First-principles data

Holes in Ba6Mg7H26 (Immm) was studied in HSE06 + SOC, where its thermopower S with 1e+18 carriers/cm³ at 600 K equals 674 uV/K, its thermopower S with 1e+19 carriers/cm³ at 600 K equals 475 uV/K, its thermopower S with 1e+20 carriers/cm³ at 600 K equals 276 uV/K and its thermopower S with 1e+21 carriers/cm³ at 600 K equals 69 uV/K. Sr3Ta2O8 (C2/c) was studied in r²SCAN, where its Sr root mean square displacement (1D RMSD) at 298 K equals 0.081 Å, its Ta root mean square displacement (1D RMSD) at 298 K equals 0.066 Å and its O root mean square displacement (1D RMSD) at 298 K equals 0.087 Å. Within r²SCAN + SOC, mobile electrons in GaAlAsP (R3m) is found to have a thermopower S with 1e+18 carriers/cm³ at 900 K of -656 uV/K, a thermopower S with 1e+19 carriers/cm³ at 900 K of -458 uV/K, a thermopower S with 1e+20 carriers/cm³ at 900 K of -268 uV/K and a thermopower S with 1e+21 carriers/cm³ at 900 K of -120 uV/K. Within HSE06 + SOC, holes in CsAuCl4 (caesium tetrachloroaurate) (C2/c) is found to have a thermopower S with 1e+18 carriers/cm³ at 300 K of 715 uV/K, a thermopower S with 1e+19 carriers/cm³ at 300 K of 516 uV/K, a thermopower S with 1e+20 carriers/cm³ at 300 K of 320 uV/K and a thermopower S with 1e+21 carriers/cm³ at 300 K of 133 uV/K.